Simulation summary

Ba2ZnS3 (space group Pnma), temperature: 300, bands: hse06, carriers: holes, doping: 19 / phonons at Γ and the response to a field (r2SCAN) / zero-frequency dielectric constant ε(0) given to AMSET: 12.7 / effective polar optical phonon energy ħω_po: 31 meV
CuBe2BS4 (space group I-4), temperature: 600, bands: hse06, carriers: holes, doping: 19 / phonons at Γ and the response to a field (r2SCAN) / zero-frequency dielectric constant ε(0) given to AMSET: 8.2 / effective polar optical phonon energy ħω_po: 76 meV